r2SCAN+U+rVV10 predicts that Sr3Mn2O5(OH)2 [C2] has a density of 4.94 g/cm³ and an energy above competing phases of 30 meV/atom.
DFT (r2SCAN) gives VReB [Cmcm, orthorhombic] an energy of formation of -0.6 eV per atom.
DFT (r2SCAN) gives MgRh6Si4 [P-6m2] an energy of formation of -0.8 eV per atom.
r2SCAN+rVV10 gives La(CN2)I [P21/m, monoclinic] an energy of formation of -1.2 eV per atom.
DD-RSH-CAM predicts that MgSO4 (anhydrous magnesium sulfate) [Cmcm, orthorhombic] has a calculated band gap of 10.7 eV.
DFT (r2SCAN) predicts that Cu5BSe4 [I-42m, tetragonal] has a net moment of 0.0 μB per atom.
G0W0@HSE06 predicts that AgMnF3 [Pm-3m] (start: HSE06) has a band gap by G0W0 from HSE06 of 3.45 eV, a least direct gap within one spin by G0W0 from HSE06 of 3.51 eV, a splitting of the conduction edge between the spins by G0W0 from HSE06 of 0.00 eV and a splitting of the valence edge between the spins by G0W0 from HSE06 of 0.00 eV.
r2SCAN+rVV10 predicts that CsPt4Sb2 [Cmmm, orthorhombic] has a density of 11.43 g/cm³, an energy above competing phases of 12 meV/atom, a cohesive energy of 4.79 eV/atom and a states at Fermi level of 0.47 per eV per atom.